Calculated properties

Formula & Space group & System & Functional & Result \\
\hline
orthorhombic In$_2$PtSr & No. 63 & - & GGA-PBE & longest distance from In to its first shell of neighbours 3.635 Å \\
orthorhombic ordered In$_{0.4}$Ga$_{0.6}$P$_{0.8}$As$_{0.2}$ & No. 44 & +0.8% biaxial strain parallel to (010) & GGA-PBE & longest distance from In to its first shell of neighbours 2.568 Å; strain normal to the (010) plane -0.440 % \\
monoclinic InGe$_2$TaTe$_8$ & No. 8 & uniaxial strain ε = +0.75% along [010] & PBE+D3(BJ) & longest distance from In to its first shell of neighbours 2.990 Å; mean transverse strain -0.205 % \\
orthorhombic VIn$_2$PO$_8$ & No. 38 & +2.4% biaxial strain parallel to (001) & r²SCAN & longest distance from In to its first shell of neighbours 2.313 Å; strain normal to the (001) plane -2.101 % \\
InSn & Cmme & -3% biaxial strain in the (100) plane & GGA-PBE & longest distance from In to its first shell of neighbours 3.520 Å; strain normal to the (100) plane 5.014 % \\
In2AsSb & C222 & -0.5% uniaxial strain along [100] & GGA-PBE & longest distance from In to its first shell of neighbours 3.168 Å; mean transverse strain 0.131 % \\
orthorhombic InSc$_5$N$_6$ & No. 65 & +0.75% biaxial strain parallel to (100) & GGA-PBE & longest distance from In to its first shell of neighbours 2.378 Å; strain normal to the (100) plane -0.473 % \\
monoclinic InAuO$_3$ & No. 15 & - & GGA-PBE & longest distance from In to its first shell of neighbours 2.393 Å \\